DFT results

crystal; symmetry; functional; result
InLa₃O₃; C2/m; r2SCAN; "interband contribution to ε_2 at 0.5 eV 6.6; interband contribution to ε_2 at 0.75 eV 2.9; interband contribution to ε_2 at 1 eV 7.2; interband contribution to ε_2 at 1.25 eV 4.0; interband contribution to ε_2 at 1.5 eV 12; interband contribution to ε_2 at 2 eV 8.7"
Nb₂PdRh; P4/mmm; r2SCAN; "average Bader charge of Nb 0.97 e; average Bader charge of Rh -0.98 e; average Bader charge of Pd -0.96 e"
CuLa₂Sn₃; Fmmm; r2SCAN; heat of formation -0.70 eV/atom
VMn6Ge; P4/mmm; r²SCAN + SOC; μ₀M_spin 0.41 T
F₆PtTl; R3̄; HSE06; computed band gap 2.28 eV
InMgZn₁₀; Pmmm; r2SCAN; "interband contribution to ε_2 at 0.5 eV 172; interband contribution to ε_2 at 0.75 eV 111; interband contribution to ε_2 at 1 eV 73; interband contribution to ε_2 at 1.25 eV 46; interband contribution to ε_2 at 1.5 eV 30; interband contribution to ε_2 at 2 eV 25"
PaCl4F; I4/m; r²SCAN+rVV10 shifted to the HSE06 gap; "zero-frequency electronic refractive index 1.81; electronic part of the relative permittivity (ε_el) 3.27; refractive index n (λ = 589 nm) 1.86; long-wavelength Δn 0.288; birefringence at 589 nm 0.326; Abbe number (ν_d) 23"
BaCu₉Si₄; I4/mcm; r2SCAN; "elastic constant C11 223 GPa; elastic constant C12 99.1 GPa; elastic constant C13 71.3 GPa; elastic constant C33 244 GPa; elastic constant C44 78.3 GPa; elastic constant C66 79.3 GPa"
CoLa₂Mg; C2/m; r2SCAN; "La 5d orbital occupancy per atom 2.5; centre of gravity of the occupied La 5d states with respect to the Fermi energy -1.58 eV; La 4f orbital occupancy per atom 0.2; centre of gravity of the occupied La 4f states with respect to the Fermi energy -1.25 eV; Co 3d orbital occupancy per atom 8.0; centre of gravity of the occupied Co 3d states with respect to the Fermi energy -1.57 eV"
MnO₈Sn₂Te; Cmmm; r²SCAN+U; highest spin moment in any atom-centred sphere 4.08 Bohr magnetons
CeF₄Li; I4₁/a; r²SCAN+U; "average Bader charge of Li 0.92 e; average Bader charge of Ce 2.37 e; average Bader charge of F -0.82 e"
MnO₅S; C2/c; r²SCAN+U; net magnetization 0.00 μB/atom
AuBa₂PtZn₆; Fm3̄m; r2SCAN; "Ba 5p orbital occupancy per atom 6.0; centre of gravity of the occupied Ba 5p states with respect to the Fermi energy -14.42 eV; Pt 5d orbital occupancy per atom 9.4; centre of gravity of the occupied Pt 5d states with respect to the Fermi energy -3.93 eV; Au 5d orbital occupancy per atom 9.7; centre of gravity of the occupied Au 5d states with respect to the Fermi energy -5.59 eV"
MgSn; R-3m; r2SCAN; minimum magnesium–tin bond distance d_min 3.02 angstrom
La₃Sn₅Tl₂; Cmmm; r2SCAN; "CIELAB lightness L* 82; CIE a* 1; CIE b* 3; metric chroma C*_ab 4"
BiInS₂; P2; r²SCAN+rVV10; electronic density of states N(E_F) with SO coupling 0.23 per eV per atom